First-principles data

ωB97M-V//r²SCAN+rVV10 gives atomic O adsorbed on fluorinated rutile SnO2(110), with 4.7 terminal F and 4.7 bridging F per nm² (adsorbate density 0.78 nm^-2) (remark: not checked against measurements; depends on the slab's thickness) an adsorption energy (negative if bound) of -0.55 eV and an adsorption energy (against half a free O2 molecule) of 2.13 eV. HSE06-D3//r²SCAN+rVV10 gives SiH(NMe2)3 adsorbed on bare anatase TiO2(101) (non-dissociative adsorption, θ = 0.86 nm⁻²) (remark: not checked against measurements; at best metastable, as a reacted form is lower in r2SCAN+rVV10) an adsorption energy (negative if bound) of -1.63 eV. RPA+rSE@PBEsol//r²SCAN+rVV10 predicts that SiH4 adsorbed on fluorinated β-Ga2O3(010), with 2.9 terminal F and 8.7 bridging F per nm² (coverage 0.73 per nm², intact) (remark: not checked against measurements; the surface is metastable, as it has a lower form) has an adsorption energy (negative if bound) of -0.56 eV. optB88-vdW//rev-vdW-DF2 gives BHBr2 adsorbed on the Mo(321) surface (remark: the same calculation in rev-vdW-DF2 missed its lab check) an adsorption energy (negative if bound) of -2.76 eV and a formation energy (against HBr(g), BH3(g) and H2(g)) of -4.33 eV. r²SCAN+rVV10 gives atomic Cl adsorbed on bare bixbyite Y2O3(111) (adsorbate density 0.52 nm^-2) (remark: not checked against measurements; the gap nearly closes, so it's sensitive to the cell and method) an adsorption energy (negative if bound) of -2.84 eV and an adsorption energy (against half a free Cl2 molecule) of -1.53 eV. r²SCAN+rVV10 predicts that the HF adsorption complex on OH-covered amorphous SiO2, with 4.1 OH groups/nm² (non-dissociative adsorption, θ = 0.69 nm⁻²) (remark: this method missed its lab check; one small patch, and a learned potential made the glass; the surface is metastable, as it has a lower form) has an adsorption energy (negative if bound) of -0.73 eV. optB88-vdW//rev-vdW-DF2 gives the CO2/NiAl(110) adsorption system (Al/Ni-terminated, 4.3 CO/nm² preadsorbed) (in-plane cell area 0.94 nm²) (remark: the same calculation in rev-vdW-DF2 missed its lab check on clean surfaces) an adsorption energy (negative if bound) of -0.79 eV and a change in adsorption energy from the clean surface (positive if weaker) of -0.05 eV. RPBE-D3//r²SCAN+rVV10 predicts that PH3 on GaN(0001) terminated by a 3:1 mix of NH2 and NH3 on the top Ga atoms (non-dissociative adsorption, θ = 0.95 nm⁻²) (remark: not checked against measurements; the slab has an unscreened polarization field) has an adsorption energy (negative if bound) of -0.21 eV. optB88-vdW gives H2O adsorbed on the clean C54 TiSi2(001) surface (non-dissociative adsorption, θ = 0.64 nm⁻²) (remark: not checked against measurements; the thin slab distorts; the surface is metastable, as it has a lower form) an adsorption energy (negative if bound) of -0.97 eV. ωB97M-V//r²SCAN+rVV10 gives hexafluorobutadiene adsorbed on Si(111), with one H on each top Si atom (non-dissociative adsorption, θ = 0.87 nm⁻²) (remark: not checked against measurements) an adsorption energy (negative if bound) of -0.33 eV. vdW-DF2 predicts that SiMe3(NHSiMe3) adsorbed on TiN(111), with a full layer of O in the places of the next N (non-dissociative adsorption, θ = 0.68 nm⁻²) (remark: not checked against measurements; an idealized termination; a bond of the surface opens) has an adsorption energy (negative if bound) of -1.54 eV. RPBE-D3//r²SCAN+rVV10 gives SiMe3(NMe2) adsorbed on bare Si0.5Ge0.5(100), with buckled dimers (p(2×2)) (coverage 0.82 per nm², intact) (remark: the same calculation in r2SCAN+rVV10 missed its lab check; one random arrangement of the alloy) an adsorption energy (negative if bound) of -1.17 eV.